According to r2SCAN+rVV10 on rescaled r2SCAN geometries, O$_\text{i}$ in Ti$_2$AlN in P6$_3$/mmc, #194 (in equilibrium with O$_2$ at 1 bar, compound phases excluded) (remark: not checked against measurements; beyond the dilute limit, so only a formal value) has a log10 of the solubility in O atoms per host atom (100 °C) of 47.1, a log10 of the solubility in O atoms per host atom (400 °C) of 23.8 and a log10 of the solubility in O atoms per host atom (800 °C) of 13.0.
According to RPBE on rescaled r2SCAN geometries, O$_\text{i}$ in NbN in P-6m2, #187 (in equilibrium with O$_2$ at 1 bar, compound phases excluded) (remark: not checked against measurements) has a log10 of the solubility in O atoms per host atom (100 °C) of -15.1, a log10 of the solubility in O atoms per host atom (400 °C) of -10.7 and a log10 of the solubility in O atoms per host atom (800 °C) of -8.7.
At the PBEsol on rescaled r2SCAN geometries level, O$_\text{i}$ in TaSi$_2$ in P6$_2$22, #180 (in equilibrium with O$_2$ at 1 bar, compound phases excluded) (remark: not checked against measurements) shows a log10 of the solubility in O atoms per host atom (100 °C) of -3.8, a log10 of the solubility in O atoms per host atom (400 °C) of -4.2 and a log10 of the solubility in O atoms per host atom (800 °C) of -4.2.